Ti3Pt5 [Ibam]
functional: DFT-r2SCAN
single-crystal elastic constant C11: 370 GPa
single-crystal elastic constant C12: 137 GPa
single-crystal elastic constant C13: 183 GPa
single-crystal elastic constant C22: 356 GPa
single-crystal elastic constant C23: 174 GPa
single-crystal elastic constant C33: 278 GPa

V3Pd2Pt3 [Immm]
functional: DFT-r2SCAN
single-crystal elastic constant C11: 301 GPa
single-crystal elastic constant C12: 168 GPa
single-crystal elastic constant C13: 156 GPa
single-crystal elastic constant C22: 277 GPa
single-crystal elastic constant C23: 149 GPa
single-crystal elastic constant C33: 263 GPa